Computed values

PET-MAD-S 1.6 (machine-learned potential) predicts that tetragonal Ta₂NbC₂Si (I4mm, tetragonal) has a bulk modulus B of 209 GPa.
PET-OMAD-S (machine-learned potential) predicts that cubic Ti₂RhZn (Fm3̄m, cubic) has a lowest zone-centre optic mode frequency (negative when imaginary) of 69.31 cm⁻¹.